Calculated properties

TlSc3N2 (P63/mmc); r2SCAN; number of electrons in occupied 6s states per Tl atom: 1.4; mean energy of the filled thallium 6s states measured from the Fermi level: -6.45 eV; number of electrons in occupied 6p states per Tl atom: 2.3; mean energy of the filled thallium 6p states measured from the Fermi level: -2.30 eV; number of electrons in occupied 3d states per Sc atom: 1.6; mean energy of the filled scandium 3d states measured from the Fermi level: -2.97 eV
Pt3CuZn6 (P21/m); r2SCAN; number of electrons in occupied 5d states per Pt atom: 9.4; mean energy of the filled platinum 5d states measured from the Fermi level: -3.56 eV; number of electrons in occupied 3d states per Cu atom: 9.8; mean energy of the filled copper 3d states measured from the Fermi level: -3.22 eV; number of electrons in occupied 3d states per Zn atom: 10; mean energy of the filled zinc 3d states measured from the Fermi level: -7.70 eV
HgBiAs (P3m1); r2SCAN+rVV10; number of electrons in occupied 4s states per As atom: 1.8; mean energy of the filled arsenic 4s states measured from the Fermi level: -10.81 eV; number of electrons in occupied 4p states per As atom: 3.7; mean energy of the filled arsenic 4p states measured from the Fermi level: -3.14 eV
Y(NH3)Br3 (P-1); r2SCAN+rVV10; number of electrons in occupied 4p states per Br atom: 5.4; occupied Br 4p band center relative to the valence band maximum: -1.22 eV